Computed values

[PBEsol+DMFT] YFe3Ni2 [P6/mmm]: maximum dynamically screened moment of a d shell in the paramagnetic state = 1.957 μ_B, largest instantaneous d-shell moment m_inst = 2.435 μ_B
[PBEsol+DMFT] lanthanum cobalt manganite(11-20) surface [R-3], 10.9 Å thick: maximum dynamically screened moment of a d shell in the paramagnetic state = 2.968 μ_B, largest instantaneous d-shell moment m_inst = 3.163 μ_B
[PBEsol+DMFT] NiO2F [C222_1]: maximum dynamically screened moment of a d shell in the paramagnetic state = 1.088 μ_B, largest instantaneous d-shell moment m_inst = 1.561 μ_B
[PBEsol+DMFT] CaCoC2O6 [R-3], neutral Ca-on-Co antisite, 40-atom cell: maximum dynamically screened moment of a d shell in the paramagnetic state = 2.868 μ_B, largest instantaneous d-shell moment m_inst = 2.892 μ_B
[PBEsol+DMFT] chromium gallium carbide MAX phase [P6_3/mmc], Co-for-Cr substitution (CoCr), substitution level 1/16: maximum dynamically screened moment of a d shell in the paramagnetic state = 0.417 μ_B, largest instantaneous d-shell moment m_inst = 1.956 μ_B
[PBEsol+DMFT] chalcopyrite magnesium silicon arsenide [I-42d], Nb-for-Mg substitution (NbMg), substitution level 1/16: maximum dynamically screened moment of a d shell in the paramagnetic state = 2.362 μ_B, largest instantaneous d-shell moment m_inst = 2.697 μ_B
[PBEsol+DMFT] V2BaP2 [I4/mmm], Cr-for-vanadium substitution (Cr_V), substitution level 1/10: maximum dynamically screened moment of a d shell in the paramagnetic state = 0.837 μ_B, largest instantaneous d-shell moment m_inst = 2.180 μ_B
[PBEsol+DMFT] Pd6MnCr [P4/mmm], Zn-for-Mn substitution (ZnMn), substitution level 1/4: maximum dynamically screened moment of a d shell in the paramagnetic state = 4.219 μ_B, largest instantaneous d-shell moment m_inst = 4.327 μ_B
[PBEsol+DMFT] dihafnium sulfide [P6_3/mmc], Fe-for-Hf substitution (FeHf), substitution level 1/16: maximum dynamically screened moment of a d shell in the paramagnetic state = 2.703 μ_B, largest instantaneous d-shell moment m_inst = 2.856 μ_B
[PBEsol+DMFT] MnCr2V [F-43m], neutral Cr vacancy (Vac_Cr) (next to 4 Cr and 4 V), cell size N_atoms = 32: maximum dynamically screened moment of a d shell in the paramagnetic state = 0.502 μ_B, largest instantaneous d-shell moment m_inst = 2.291 μ_B
[PBEsol+DMFT] vanadium monoxide, (11-20) surface slab, t ≈ 9 Å, outermost O atoms replaced with S: maximum dynamically screened moment of a d shell in the paramagnetic state = 0.478 μ_B, largest instantaneous d-shell moment m_inst = 1.831 μ_B, mass enhancement factor = 1.663
[PBEsol+DMFT] Fe2Pt2Ni5 [C2/m]: maximum dynamically screened moment of a d shell in the paramagnetic state = 2.463 μ_B, largest instantaneous d-shell moment m_inst = 2.728 μ_B
[PBEsol+DMFT] Y2NiAl [P4/mmm]: maximum dynamically screened moment of a d shell in the paramagnetic state = 0.115 μ_B, largest instantaneous d-shell moment m_inst = 1.026 μ_B, mass enhancement factor = 1.155
[PBEsol+DMFT] zinc orthotitanate [P4_322], P-for-Zn substitution (PZn) (4-fold site), substitution level 1/8: maximum dynamically screened moment of a d shell in the paramagnetic state = 0.393 μ_B, largest instantaneous d-shell moment m_inst = 1.247 μ_B
[PBEsol+DMFT] Pt2VSe4Te2 [C2/m], S-for-Te substitution (S_Te), substitution level 1/6: maximum dynamically screened moment of a d shell in the paramagnetic state = 2.143 μ_B, largest instantaneous d-shell moment m_inst = 2.557 μ_B
[PBEsol+DMFT] Zn2MnN3 [Cmc2_1] (remark: not the ground state): maximum dynamically screened moment of a d shell in the paramagnetic state = 1.742 μ_B, largest instantaneous d-shell moment m_inst = 2.346 μ_B